| compound | case | method | remark | eigenvalue of the ¹³⁹La hyperfine interaction tensor with the smallest absolute value [MHz] | ¹³⁹La A-tensor principal component (intermediate in magnitude) [MHz] | principal ¹³⁹La hyperfine coupling of largest magnitude [MHz] |
|---|---|---|---|---|---|---|
| hexagonal lanthanum(III) oxide | pair made of Si incorporated on the La sublattice and interstitial O, charge +2, spin 1/2, about Cs symmetry, nucleus: La with 7 O at 2.34 to 2.77 Å, 4.77 Å from the atom with the most spin | HSE | the isotropic part lacks core polarization | 3.44 | 3.55 | 5.77 |
| corundum (aluminium oxide) | pair made of Ge incorporated on the Al sublattice and La incorporated on the Al sublattice, charge +2, spin 1/2, about C1 symmetry, nucleus: La with 11 O at 2.13 to 3.04 Å, part of the defect, 4.13 Å from the atom with the most spin | HSE | the isotropic part lacks core polarization | -0.41 | -0.96 | 134 |